First-principles data

Within PET-OMAD-S (machine-learned potential), hexagonal Hf4CdC3 (space group P6_3/mmc) is found to have a shear modulus (Hill average) of 85.55 GPa, a Young's modulus (Hill average) of 213.9 GPa, an elastic constant C11 of 303.7 GPa, an elastic constant C12 of 89.85 GPa, an elastic constant C13 of 73.60 GPa and an elastic constant C33 of 221.1 GPa.
orthorhombic Sr4Pd3Sn (space group Pmm2) was studied in HLE17, where its calculated band gap equals 0.00 eV.